Simulation summary

MgNiPt2O6 (space group Cmmm)
functional: r2SCAN+U
formation energy: -1.29 eV per atom

LaCuZn3 (space group Cmcm)
functional: r²SCAN
formation energy: -0.30 eV per atom

LiScGe2O6 (space group C2/c)
functional: r²SCAN
formation energy: -2.43 eV per atom

RbCdP (space group I4_1md)
functional: HSEsol
formation energy: -0.24 eV per atom